First-principles data

Al(N(CH3)2)3Cl adsorbed on Al/Cu-terminated θ-CuAl2(101) by rev-vdW-DF2 (remark: the surface itself rearranges) → net Bader charge on the adsorbate -1.11 e, work function change on adsorption (one adsorbate per 1.88 nm²) -0.36 eV, highest harmonic wavenumber of the adsorbate 3025 cm-1